compound	case	functional	remark	result
Si0.75Ge0.25(001)-2×1 with H surface coverage, in-plane lattice constant fixed to that of Si (ε = −1.0%)	reaction SiH4(g) + H* → SiH3* + H2(g) (exchange with a surface group; the molecule's Si atom gives one of its own H atoms to the leaving group, and takes the surface's) at a surface Si atom, 2.36 nm² surface cell	rev-vdW-DF2//r2SCAN+rVV10	not checked against measurements; one random arrangement of the alloy	E_ads before reaction (negative = bound) -0.20 eV; net reaction energy including product desorption, from separated reactants to separated products -0.21 eV; reaction energy from separated reactants to adsorbed products, before desorption -0.25 eV; E_des of the gaseous product 0.03 eV
α-cristobalite SiO2(101) with 4.9 × 10¹⁴ F atoms per cm²	ligand transfer F* + NbCl5 → Cl* + NbFCl4, which hands Cl to a top Si atom (originally bonded to 3 O and 1 F), 1.63 nm² surface cell	r2SCAN+rVV10	-	zero-point correction to the activation barrier from the adsorbed state -0.01 eV; difference in zero-point vibrational energy between the transition state and the separated reactants 0.01 eV; ΔZPE of adsorption before reaction 0.02 eV; ZPE correction to the reaction energy (separated reactants → separated products) -0.02 eV
SiO2 on the polar faces of 4H-SiC (model 3)	interstitial C (charge +2; 1.0 Å into the amorphous SiO2 from the interface at the C face (000-1) of 4H-SiC; nearest its centre are C at 0.0 Å, O at 1.3 Å and C at 1.4 Å) in a stack	PBEsol on HSE06 geometries	atoms' shifts narrowly missed their lab check; one small model of the interface; atoms move off their sites; a lower structure may be missing	initial-state O 1s binding energy shift due to the defect, for a single atom 1.3 Å from the defect centre 2.81 eV; initial-state C 1s binding energy shift due to the defect, for a single atom 1.4 Å from the defect centre 2.14 eV; initial-state Si 2p binding energy shift due to the defect, for a single atom 1.9 Å from the defect centre 2.18 eV; initial-state O 1s binding energy shift due to the defect, for a single atom 2.7 Å from the defect centre 1.33 eV; initial-state Si 2p core-electron binding energy shift (ΔCEBE) induced by the defect on one atom lying 2.8 Å from its centre, the lower in value of 2 classes at that radius 1.02 eV; defect-induced initial-state Si 2p binding-energy shift for one atom 2.8 Å from the defect center (higher-valued of 2 site types at that distance) 1.14 eV
*CHCHC(O)CCHC → *CCHC(O)CCHC + *H over Mo(110)	-	rev-vdW-DF2	not checked against measurements	energy change of the surface reaction, each species adsorbed on its own -0.16 eV
clean (0001) facet of α-phase Al2O3	ordered monolayer of the carboxylic acid C11H5F17O2 (R-COOH → RCOO* + H*, R = 1H,1H,2H,2H-perfluorodecyl, H* on a surface anion), areal density 3.41 nm⁻², 2-molecule supercell	optB88-vdW on rev-vdW-DF2 geometries	not checked against measurements; includes a rearrangement of the surface	energy change per molecule on reaction of the gas with the uncoated surface (negative if energy is released) -3.56 eV
β-Si3N4(0001) with 6.0 NH2 and 6.0 NH per nm²	C atom (in C8H10O2Ru; bonded to 3 C and Ru; one of 2 alike) of the adsorbed product of the step Ru(dmbd)(CO)3 → Ru(dmbd)(CO)2* + CO (dmbd = 2,3-dimethylbutadiene), coverage 0.67 per nm²	HSE06 ΔSCF on r2SCAN+rVV10 geometries	not checked against measurements; the product may have lower forms	core-level C 1s binding-energy shift (relative to C bonded to 3 C and Ru in gaseous Ru(dmbd)(CO)3) -2.05 eV
elementary step Ta(NH3)Br* → Ta(NH3)* + Br* on the N-terminated (10-11) surface of ε-phase TaN	-	rev-vdW-DF2	this method missed its lab check	forward activation barrier from the adsorbed reactant 0.28 eV
zinc blende Al0.75Sc0.25N with Zn on 4.17% of the cation sites and O on 4.17% of the anion sites	stress-free, one quasi-random Al34Sc12Zn2N46O2 cell	r2SCAN+rVV10	not checked against measurements	energy difference from the wurtzite phase, E − E_wurtzite 96.7 meV per formula unit
P42/nmc-phase ZrO2 whose cation sites are 18.8% Y and whose O sites are 4.69% vacant, the vacancies compensating the dopant	unstressed, disorder represented by a single Zr26Y6O61 quasirandom cell	HSE06 hybrid DFT	not checked against measurements; the tetragonal cell is distorted, and is tetragonal only on average; nearer to cubic than to tetragonal	shortest lattice parameter of the pseudocubic cell 5.139 Å; intermediate pseudo-cubic cell parameter 5.141 Å; longest pseudocubic axis 5.145 Å
BPSG (Si28B6P4O75 model, Si:B:P = 14:3:2)	one CO2 molecule, at one cell's bottleneck, in a ring of 5 Si, 1 B, 1 P and 7 O atoms, centred 2.19 Å from the nearest atom of the undisturbed glass, closest contact O to B 2.41 Å	r2SCAN+rVV10	the glass is a bond-switching model	length of the jump through the saddle point 6.7 Å; maximum net host-atom displacement Δr_max for the jump 0.2 Å; single-jump E_a from the less stable side (coarser settings) 0.89 eV; energy barrier for that single jump from its lower-energy side at coarser settings 0.94 eV
amorphous InGaZnO4 of low density (4.75 g/cm³)	O atom (neighbours Ga at 1.83 Å (which has 4 O), Zn at 2.03 Å (4 O), In at 2.08 Å (4 O); 2.61 Å from the defect) at interstitial H (charge -1; as H on metal; nearest metals Zn at 1.7 Å, In at 2.1 Å, Zn at 2.9 Å, In at 2.9 Å and Ga at 3.3 Å)	LAK ΔSCF on r2SCAN geometries	not checked against measurements; a learned potential made the glass; usually not the lowest form at this charge; without the cell's charged background, about 0.2 eV higher per unit of positive charge	oxygen 1s core-level binding energy minus its mean value in the film without defects -0.55 eV
gas-phase protolysis Rh(acac)(cod) + HCOOH → Rh(HCOO)(cod) + Hacac	Hacac: acetylacetone (enol), acac: acetylacetonate, cod: 1,5-cyclooctadiene	ωB97X-D3(BJ)	-	molar reaction entropy Δ_rS at T = 298 K and p = 1 bar 18.9 J/(mol K); change in zero-point energy on reaction -1.4 kJ/mol